* InGaZnO4 (amorphous), Zn atom (bonded to 5 O; 3.87 Å from the defect) at an O vacancy (charge +2; the missing O was bonded to 2 In, 1 Ga and 1 Zn; nearest metals Zn at 2.5 Å, In at 2.5 Å, Ga at 2.7 Å, In at 2.8 Å and Zn at 3.1 Å): LAK on r2SCAN geometries (remark: such values missed their lab check; a learned potential made the glass) C_Q (e²qQ/h) of ⁶⁷Zn 39.7 MHz
* the gas-phase dissociation GeF4(SMe2) → GeF3(SMe2) + F: ωB97M-V//ωB97X-D3(BJ) (remark: not checked against measurements) bond dissociation energy at 0 K 5.00 eV